Simulation summary

When randomly distributed substitutional Ni on Co sites in CoSi₂ (Fm3̄m) (c = 25.1/100 per lattice site, or 75% relative to Co sites only) is calculated with GGA-PBEsol, the typical Co–Co NN distance is 3.79 Å, the typical dNN(Co→Ni) is 3.77 Å, the typical dNN(Co→Si) is 2.29 Å, the typical Ni–Ni NN distance is 3.77 Å, the typical dNN(Ni→Si) is 2.31 Å and the typical Si–Si NN distance is 2.66 Å.